First-principles data

Formula; Space group; Functional; Result
Ir3RhNi2; C2/c, #15; DFT-r2SCAN; "mean net atomic charge of Ni from Bader analysis 0.26 e; mean net atomic charge of Rh from Bader analysis 0.00 e; mean net atomic charge of Ir from Bader analysis -0.17 e"
TaNb2W3Mo6; Immm; DFT-r2SCAN; "mean net atomic charge of Ta from Bader analysis 0.71 e; mean net atomic charge of Nb from Bader analysis 0.75 e; mean net atomic charge of W from Bader analysis -0.29 e; mean net atomic charge of Mo from Bader analysis -0.22 e"
C16H12F3N3O3S; P-1, #2; r²SCAN+rVV10; "mean net atomic charge of C from Bader analysis 0.31 e; mean net atomic charge of H from Bader analysis 0.14 e; mean net atomic charge of O from Bader analysis -1.40 e; mean net atomic charge of N from Bader analysis -1.31 e; mean net atomic charge of S from Bader analysis 3.53 e; mean net atomic charge of F from Bader analysis -0.68 e"
Au2Pd2Ca5; Cmce, #64; DFT-r2SCAN; "mean net atomic charge of Ca from Bader analysis 1.34 e; mean net atomic charge of Pd from Bader analysis -1.70 e; mean net atomic charge of Au from Bader analysis -1.65 e"
NaPt2Se3; P-3m1; DFT-r2SCAN; "mean net atomic charge of Na from Bader analysis 0.86 e; mean net atomic charge of Pt from Bader analysis -0.05 e; mean net atomic charge of Se from Bader analysis -0.25 e"
Rb2NiI5; I4mm; r²SCAN+U+rVV10; "mean net atomic charge of Rb from Bader analysis 0.84 e; mean net atomic charge of Ni from Bader analysis 0.67 e; mean net atomic charge of I from Bader analysis -0.47 e"
Ba2PdCu2; C2/m; DFT-r2SCAN; "mean net atomic charge of Ba from Bader analysis 1.15 e; mean net atomic charge of Pd from Bader analysis -1.04 e; mean net atomic charge of Cu from Bader analysis -0.63 e"
ZrLi2S3; C2/m, #12; DFT-r2SCAN; "mean net atomic charge of Li from Bader analysis 0.91 e; mean net atomic charge of Zr from Bader analysis 2.22 e; mean net atomic charge of S from Bader analysis -1.35 e"
NiTi2P5; Pnma, #62; DFT-r2SCAN; "mean net atomic charge of Ti from Bader analysis 1.51 e; mean net atomic charge of Ni from Bader analysis 0.01 e; mean net atomic charge of P from Bader analysis -0.61 e"
Rb4CrNp3S8; R-3m; r²SCAN+rVV10; "mean net atomic charge of Rb from Bader analysis 0.79 e; mean net atomic charge of Cr from Bader analysis 1.38 e; mean net atomic charge of Np from Bader analysis 1.90 e; mean net atomic charge of S from Bader analysis -1.28 e"
TiCaN2; P4/nmm, #129; DFT-r2SCAN; "mean net atomic charge of Ca from Bader analysis 1.50 e; mean net atomic charge of Ti from Bader analysis 1.98 e; mean net atomic charge of N from Bader analysis -1.74 e"
tetragonal Pb2CsCl5; -; r²SCAN+rVV10; "mean net atomic charge of Cs from Bader analysis 0.87 e; mean net atomic charge of Pb from Bader analysis 1.32 e; mean net atomic charge of Cl from Bader analysis -0.70 e"
V3SrCs2F12; C2/m, #12; r²SCAN+U; "mean net atomic charge of Cs from Bader analysis 0.94 e; mean net atomic charge of Sr from Bader analysis 1.73 e; mean net atomic charge of V from Bader analysis 1.96 e; mean net atomic charge of F from Bader analysis -0.79 e"
Re6Ba16O37; C2/m, #12; DFT-r2SCAN; "mean net atomic charge of Ba from Bader analysis 1.61 e; mean net atomic charge of Re from Bader analysis 3.10 e; mean net atomic charge of O from Bader analysis -1.20 e"
Ba3RhPd; P21/m; DFT-r2SCAN; "mean net atomic charge of Ba from Bader analysis 0.99 e; mean net atomic charge of Rh from Bader analysis -1.18 e; mean net atomic charge of Pd from Bader analysis -1.78 e"
Mg2Ca4Ba5; Pbam, #55; DFT-r2SCAN; "mean net atomic charge of Ba from Bader analysis 0.71 e; mean net atomic charge of Ca from Bader analysis -0.16 e; mean net atomic charge of Mg from Bader analysis -1.44 e"
PdNbTiHf; P4mm, #99; DFT-r2SCAN; "mean net atomic charge of Hf from Bader analysis 1.02 e; mean net atomic charge of Ti from Bader analysis 1.02 e; mean net atomic charge of Nb from Bader analysis -0.58 e; mean net atomic charge of Pd from Bader analysis -1.46 e"
HgNaSb; P6_3mc, #186; r²SCAN+rVV10; "mean net atomic charge of Na from Bader analysis 0.84 e; mean net atomic charge of Hg from Bader analysis -0.37 e; mean net atomic charge of Sb from Bader analysis -0.47 e"
K2SrSe2O8; R-3m, #166; DFT-r2SCAN; "mean net atomic charge of K from Bader analysis 0.89 e; mean net atomic charge of Sr from Bader analysis 1.72 e; mean net atomic charge of Se from Bader analysis 2.96 e; mean net atomic charge of O from Bader analysis -1.18 e"
Cu3O5B; P2_1/c, #14; DFT-r2SCAN; "mean net atomic charge of Cu from Bader analysis 1.26 e; mean net atomic charge of B from Bader analysis 2.41 e; mean net atomic charge of O from Bader analysis -1.24 e"
Nb5In2; C2/m; DFT-r2SCAN; "mean net atomic charge of Nb from Bader analysis 0.24 e; mean net atomic charge of In from Bader analysis -0.60 e"
C11H10AuCl4N; P-1, #2; r²SCAN+rVV10; "mean net atomic charge of N from Bader analysis -1.35 e; mean net atomic charge of H from Bader analysis 0.14 e; mean net atomic charge of Au from Bader analysis 0.84 e; mean net atomic charge of C from Bader analysis 0.08 e; mean net atomic charge of Cl from Bader analysis -0.42 e"
PtRh3W; P-1, #2; DFT-r2SCAN; "mean net atomic charge of W from Bader analysis 1.10 e; mean net atomic charge of Rh from Bader analysis -0.20 e; mean net atomic charge of Pt from Bader analysis -0.50 e"
AgLi2I3; Cc, #9; r²SCAN+rVV10; "mean net atomic charge of Li from Bader analysis 0.89 e; mean net atomic charge of Ag from Bader analysis 0.34 e; mean net atomic charge of I from Bader analysis -0.71 e"
GaCaB3O7; Cmme, #67; DFT-r2SCAN; "mean net atomic charge of Ca from Bader analysis 1.68 e; mean net atomic charge of Ga from Bader analysis 2.02 e; mean net atomic charge of B from Bader analysis 2.43 e; mean net atomic charge of O from Bader analysis -1.57 e"
ZnMg5Sc6; Cmmm, #65; DFT-r2SCAN; "mean net atomic charge of Sc from Bader analysis 1.03 e; mean net atomic charge of Zn from Bader analysis -2.45 e"
Sc5GeBi4; I4/m, #87; r²SCAN+rVV10; "mean net atomic charge of Sc from Bader analysis 1.55 e; mean net atomic charge of Ge from Bader analysis -1.86 e; mean net atomic charge of Bi from Bader analysis -1.47 e"
AlCrHf; Amm2, #38; DFT-r2SCAN; "mean net atomic charge of Hf from Bader analysis 1.03 e; mean net atomic charge of Cr from Bader analysis -0.61 e; mean net atomic charge of Al from Bader analysis -0.42 e"
CuNiCaSi2; I-4m2, #119; DFT-r2SCAN; "mean net atomic charge of Ca from Bader analysis 1.38 e; mean net atomic charge of Ni from Bader analysis -0.49 e; mean net atomic charge of Cu from Bader analysis -0.34 e; mean net atomic charge of Si from Bader analysis -0.28 e"
Cu4Pd4Ni; I4/mmm, #139; DFT-r2SCAN; "mean net atomic charge of Ni from Bader analysis 0.23 e; mean net atomic charge of Pd from Bader analysis -0.25 e; mean net atomic charge of Cu from Bader analysis 0.20 e"
SrIn2Sn; P21/m; DFT-r2SCAN; "mean net atomic charge of Sr from Bader analysis 1.40 e; mean net atomic charge of In from Bader analysis -0.35 e; mean net atomic charge of Sn from Bader analysis -0.69 e"
C16H20FeLiN; P-1, #2; r²SCAN+rVV10; "mean net atomic charge of Li from Bader analysis 0.87 e; mean net atomic charge of Fe from Bader analysis 0.80 e; mean net atomic charge of C from Bader analysis -0.07 e; mean net atomic charge of N from Bader analysis -1.11 e; mean net atomic charge of H from Bader analysis 0.02 e"